Simulation summary

HfMoS2Te2 (space group P3m1) | v2-sregTM | density of states within about 0.2 eV of the Fermi level: 0.343 states/eV per atom
Tl2MnFCl3 (space group Immm) | DFT-HSE06 (remark: not the ground state) | density: 5.407 g/cm³ | mean distance to the nearest neighbour: 2.627 Å | lattice constant a: 4.133 Å | lattice constant b: 5.194 Å | lattice constant c: 16.85 Å | mean distance from the Mn site to its 2 nearest neighbours: 2.067 Å